We ran DFT-PBE on SnGe₂O₆ [C2] ((001)-plane biaxial strain: +1.2%) and found that its electron band mass is 0.42 m_e. We ran rev-vdW-DF2 on Pb₇SnS₂Se₆ [Pm] and found that its enthalpy of formation is -0.57 eV/atom. When WPbSe₄ [P2/m] is calculated with SCAN (remark: doubtful: it includes the strain energy of another functional's geometry), the enthalpy of formation is -0.18 eV/atom. When ZrNiGe2Si2 [C2] is calculated with DFT (LDA) (remark: doubtful: it includes the strain energy of another functional's geometry), the enthalpy of formation is -0.17 eV/atom. We ran SevenNet-l3i5 (machine-learned potential) on Ba2SrTi3O9 [Cmmm] (-2% biaxial strain in the (001) plane) and found that its E(ε) − E(0) is 10.44 meV atom⁻¹ and its mean in-plane stress σ_∥ (positive = tensile) is -6.744 GPa. We ran WC on GeHf2C2Sn [Imm2] (remark: doubtful: it includes the strain energy of another functional's geometry) and found that its enthalpy of formation is 0.10 eV/atom. When Zr₂BiNaO₆ [P4mm] (in the unit cell of NaBiTi₂O₆) is calculated with DFT-HSE06, the theoretical E_gap is 3.87 eV. We ran PET-MAD-S 1.6 (machine-learned potential) on HfTa2Ge6 [C222] (-3% biaxial strain in the (100) plane) and found that its volume is 15.7 A^3/atom. When a two-dimensional (2D) nanosheet of WSe₂ is calculated with optB86b-vdW, the valence band maximum below the vacuum level is 5.27 eV. We ran PET-OMat-S (machine-learned potential) on Al₉CuAg₂ [P4/mmm] ((001)-plane biaxial strain: +1.6%) and found that its E(ε) − E(0) is 2.269 meV atom⁻¹ and its mean in-plane stress σ_∥ (positive = tensile) is 1.391 GPa. When NbSiC₂ [Ima2] is calculated with PET-OMat-S (machine-learned potential), the bulk modulus K is 183 GPa. When Cd₆S₂Se₃Te [P3m1] is calculated with DFT-PBEsol (remark: without LO-TO splitting), the highest phonon wavenumber at q = 0 (without LO–TO splitting) is 285 cm^-1. When Mg₂RbCsI₆ [P6̄m2] is calculated with DFT-PBE, the electron band mass is 0.60 m_e. We ran DFT-PBEsol on GaIn₂Sb₃ [P3m1] ((0001)-plane biaxial strain: +1%) (remark: doubtful) and found that its DOS near E_F (about ±0.2 eV) is 0.037 states/eV per atom. We ran DFT-r2SCAN on AlCuCo [I4mm] (remark: doubtful) and found that its DOS near E_F (about ±0.2 eV) is 0.413 states/eV per atom. When AlGaInP₃ [P3m1] (shear strain of +4.5% between the [0001] and [112̄0] directions) is calculated with DFT-PBE, the E(ε) − E(0) is 5.155 meV atom⁻¹ and the σ_shear is 1.621 GPa. When Sr2Bi2O5 [P21/c] is calculated with DFT-PBEsol, the volume is 16.9 A^3/atom. When Ta₂LiNaO₆ [R3] is calculated with DFT-PBEsol, the enthalpy of formation is -2.71 eV/atom. We ran DFT-PBE on Ca₂RbCsCl₆ [P4/mmm] and found that its theoretical E_gap is 5.31 eV. When anatase TiO₂ [I4₁/amd] (-3% equibiaxial strain in (110), other strain components zero) is calculated with r2SCAN+rVV10, the E(ε) − E(0) is 29.80 meV atom⁻¹ and the mean in-plane stress σ_∥ (positive = tensile) is -14.10 GPa. We ran DFT-PBE on Ga₈Pd₇Co₈Hf₆ [R3m] and found that its volume is 15.7 A^3/atom. We ran PBE+D3(BJ) on ordered In₀.₅Ga₀.₅Se [P6₃mc] ((0001)-plane biaxial strain: -0.5%) and found that its ε_⊥ (normal to the (0001) plane) is 0.284 %. We ran DFT-r2SCAN on a two-dimensional (2D) nanosheet of GeSb₂STe₃ (ΔL/L_0 = +3% along the in-plane direction orthogonal to a shortest lattice vector, other dimensions clamped) and found that its average nearest-neighbor distance ⟨d_NN⟩ is 2.843 Å, its out-of-plane distance between the outermost atoms is 10.78 Å, its minimum distance from S to its nearest neighbors is 2.637 Å and its longest S bond length in the first coordination shell is 2.899 Å. We ran DFT-PBEsol on Al₈Ni₄Co₃Rh [P4/mmm] (uniaxial strain ε = -1.2% along [001]) and found that its DOS near E_F (about ±0.4 eV) is 0.507 states/eV per atom. When 1T-SnSe₂ [P3̄m1] is calculated with GW (G0W0@PBE), the theoretical E_gap is 0.78 eV. As measured, it has a band gap of 0.97 eV (trigonal, indirect). We ran HSE06@PBE on GeSi₂N₄ [Pm] and found that its theoretical E_gap is 4.86 eV. We ran PET-MAD-S 1.6 (machine-learned potential) on TaMoN2 [C2/m] (-0.8% uniaxial strain along [010]) and found that its volume is 10.4 A^3/atom. We ran PBE0 on ZnGaInO₄ [R3m] (uniaxial strain ε = -4.5% along [0001]) and found that its theoretical E_gap is 3.96 eV. When unstrained ZnGaInO4 (phase not stated) is measured, the band gap is 3.4 eV. When HfZrNbN3 [Imm2] (+2% uniaxial strain along [100], other dimensions held) is calculated with DFT-PBE, the theoretical E_gap is 0.00 eV. When ordered InP₀.₅As₀.₅ [P4̄m2] ((110)-plane biaxial strain: -0.8%) is calculated with PET-MAD-S 1.6+D3(BJ) (machine-learned potential), the lowest Γ-point phonon frequency excluding acoustic modes (imaginary reported as negative) is 58.73 cm^-1. When ferroelectric NbLiO₃ (uniaxial strain ε = +2.4% along [112̄0]) is calculated with DFT-PBE, the ⟨ε_⊥⟩ is -0.515 %. When ZrHfSiGe [Pm] is calculated with DFT-PBE (remark: doubtful: it includes the strain energy of another functional's geometry), the enthalpy of formation is -0.79 eV/atom.